- aqueous reaction HF + [Si(OH)3(OAl(OH)3)]⁻ → Si(OH)4 + [AlF(OH)3]⁻, undissociated molecules at 1 mol/L in pure water, no explicit solvent: r²SCAN-D4/SMD//B3LYP-D4 (remark: checked against only a few measurements; the continuum hydrates HF too weakly; continuum solvation is poor at so high a charge) ΔG<sub>rxn</sub> at 25 °C -41.3 kJ mol⁻¹
- conversion of HCl + Hf(OH)<sub>3</sub>(OHfF(OH)<sub>2</sub>) to HfFCl(OH)<sub>2</sub> + Hf(OH)<sub>4</sub> in water, undissociated molecules at 1 mol/L in pure water, no explicit solvent: LC-ωPBE-D3(BJ)/SMD//B3LYP-D4 (remark: checked against only a few measurements) ΔG<sub>rxn</sub> at 25 °C -28.6 kJ mol⁻¹
- the aqueous reaction Si(CH3)3(NHSi(OH)3) + HF → Si(CH3)3(NH2) + SiF(OH)3, undissociated molecules at 1 mol/L in pure water, no explicit solvent: ωB97M-V/SMD//B3LYP-D4 (remark: checked against only a few measurements; the continuum hydrates HF too weakly) ΔG<sub>rxn</sub> at 25 °C -69.4 kJ mol⁻¹, E<sub>el</sub>(products) − E<sub>el</sub>(reactants) -57.2 kJ mol⁻¹
- the aqueous reaction H10N6Si4 (SMILES N1[SiH]2N[SiH]3N[SiH]1N[SiH](N2)N3) + H3PO4 → H13N6O4PSi4 (SMILES N[SiH]1N[SiH]2N[SiH](N1)N[SiH](OP(=O)(O)O)N2), undissociated molecules at 1 mol/L in pure water, no explicit solvent: LC-ωPBE-D3(BJ)/SMD//B3LYP-D4 (remark: checked against only a few measurements) ΔG<sub>rxn</sub> at 25 °C -140.5 kJ mol⁻¹
- CH<sub>3</sub>C(O)OOH + SiF<sub>2</sub>(SiH<sub>3</sub>)<sub>2</sub> → CH<sub>3</sub>COOH + SiF<sub>2</sub>(SiH<sub>3</sub>)(OSiH<sub>3</sub>) (in water), undissociated molecules at 1 mol/L in pure water, no explicit solvent: ωB97M-V/C-PCM//B3LYP-D4 (remark: checked against only a few measurements) ΔG<sub>rxn</sub> at 25 °C -553.8 kJ mol⁻¹
- CH<sub>3</sub>C(O)OOH + GeH(GeH<sub>3</sub>)<sub>3</sub> → CH<sub>3</sub>COOH + GeH(GeH<sub>3</sub>)<sub>2</sub>(OGeH<sub>3</sub>) (in water), undissociated molecules at 1 mol/L in pure water, no explicit solvent: ωB97M-V/C-PCM//B3LYP-D4 (remark: checked against only a few measurements) ΔG<sub>rxn</sub> at 25 °C -329.8 kJ mol⁻¹
- aqueous reaction Si(CH3)3(NHSi(NH2)3) + H3PO4 → Si(CH3)3(NH2) + Si(NH2)3(OP(O)(OH)2), undissociated molecules at 1 mol/L in pure water, no explicit solvent: r²SCAN-D4/SMD//B3LYP-D4 (remark: checked against only a few measurements) ΔG<sub>rxn</sub> at 25 °C -82.8 kJ mol⁻¹
- H<sub>2</sub>O<sub>2</sub> + Si(GeH<sub>3</sub>)<sub>3</sub>(SiH<sub>2</sub>OH) → H<sub>2</sub>O + Si(GeH<sub>3</sub>)<sub>3</sub>(OSiH<sub>2</sub>OH) (in water), undissociated molecules at 1 mol/L in pure water, no explicit solvent: r²SCAN-D4/SMD//B3LYP-D4 (remark: checked against only a few measurements) ΔG<sub>rxn</sub> at 25 °C -490.9 kJ mol⁻¹
- H<sub>2</sub>O<sub>2</sub> + Ge(OH)<sub>2</sub>(SiH<sub>3</sub>)<sub>2</sub> → H<sub>2</sub>O + Ge(OH)<sub>2</sub>(SiH<sub>3</sub>)(OSiH<sub>3</sub>) (in water), undissociated molecules at 1 mol/L in pure water, no explicit solvent: PBE0-D3(BJ)/SMD//B3LYP-D4 (remark: checked against only a few measurements) ΔG<sub>rxn</sub> at 25 °C -434.8 kJ mol⁻¹
- conversion of NH<sub>2</sub>OH + Ta(O)(OH)<sub>2</sub>(OTa(O)(OH)<sub>2</sub>) to Ta(O)(OH)<sub>2</sub>(ONH<sub>2</sub>) + Ta(O)(OH)<sub>3</sub> in water, undissociated molecules at 1 mol/L in pure water, no explicit solvent: PBE0-D3(BJ)/SMD//B3LYP-D4 (remark: checked against only a few measurements) ΔG<sub>rxn</sub> at 25 °C -12.2 kJ mol⁻¹
- CH<sub>3</sub>C(O)OOH + GeH<sub>2</sub>(OH)(SiH<sub>3</sub>) → CH<sub>3</sub>COOH + GeH<sub>2</sub>(OH)(OSiH<sub>3</sub>) (in water), undissociated molecules at 1 mol/L in pure water, no explicit solvent: ωB97M-V/C-PCM//B3LYP-D4 (remark: checked against only a few measurements) ΔG<sub>rxn</sub> at 25 °C -450.5 kJ mol⁻¹
- the aqueous reaction H2O2 + Si(OH)3(OGe(OH)3) → Ge(OH)3(OOH) + Si(OH)4, undissociated molecules at 1 mol/L in pure water, no explicit solvent: ωB97M-V/SMD//B3LYP-D4 (remark: checked against only a few measurements) ΔG<sub>rxn</sub> at 25 °C 16.7 kJ mol⁻¹, E<sub>el</sub>(products) − E<sub>el</sub>(reactants) 27.1 kJ mol⁻¹